First-principles data

Task: estimate the rMS-RPBEl result for Mn6 Mo2 Si3 V1 in C2/m (remark: doubtful: it includes the strain energy of another functional's geometry).
Answer: heat of formation -0.3 eV/atom

Q: What does DFT-PBEsol give for Cd1 Hf1 N2 in P3m1?
A: The heat of formation is -0.9 eV/atom.